Calculations on K2SnTe4Zr (space group P2/m) with DFT-HSE06 yield a calculated band-gap energy of 0.24 eV. With r²SCAN+rVV10, we obtain for Ce2S6ScTl3 (space group C2/m) a me* of 3.50 m0.